1. trigonal Pb₂GeS₃ in #164, -2.4% biaxial strain parallel to (0001): AM05 calculated band gap E_g 0.00 eV
2. cubic CuRu₂P₂I₂ in #216, ε_[111] = +1%, uniaxial: RPBE calculated band gap E_g 0.00 eV
3. rhombohedral Ge₂C₃ in #166, external pressure of 4.5 GPa: DFT-LDA calculated band gap E_g 0.00 eV
4. rhombohedral ordered LiZnP₀.₅As₀.₅ in #160, (0001) plane strained biaxially by +3.6%, remaining dimensions unchanged: HSE06@PBE calculated band gap E_g 1.26 eV
5. hexagonal BiTaSe₄ in #187: LAK calculated band gap E_g 0.00 eV
6. tetragonal ordered Hg₀.₂₅Zn₀.₇₅Ba₀.₅Ca₀.₅O₂ in #123, ε_[100] = +1.6%, uniaxial: r2SCAN meta-GGA calculated band gap E_g 0.00 eV
7. orthorhombic ordered Co₂Hf₀.₅Ti₀.₅Si₂ in #65: DFT (PBEsol) calculated band gap E_g 0.00 eV
8. cubic CsRbAgInBr₆ in #216: HSE06 hybrid DFT calculated band gap E_g 1.16 eV
9. InTe, 2D sheet: DFT (PBE) calculated band gap E_g 1.40 eV
10. monoclinic AuLiTe₄ in #13: PBE+D3 (remark: doubtful: the gap is so narrow that the bands may be crossed or inverted) calculated band gap E_g 0.02 eV
11. orthorhombic SnGe₂ in #58: DFT (PBEsol) calculated band gap E_g 0.00 eV
12. 27R-SiC in #160: HSE06 hybrid DFT calculated band gap E_g 2.95 eV [expt.: SiC (α, P63mc): band gap = 2.9 eV (indirect, approximate)]
13. trigonal GeSn₂ in #164: revPBE calculated band gap E_g 0.00 eV
14. monoclinic InScO₃ in #12, constrained to the InGaO₃ lattice: DFT (PBEsol) calculated band gap E_g 3.07 eV
15. rock-salt AgBr in Fm-3m: GW (G₀W₀@LDA) calculated band gap E_g 1.86 eV [expt.: band gap = 2.7 eV (rock-salt)]
16. CdO in Fm-3m, +1.6% uniaxial strain along [110]: r²SCAN0 calculated band gap E_g 1.77 eV [expt.: unstrained CdO (rocksalt, Fm-3m): band gap = 0.84 eV (300 K, indirect)]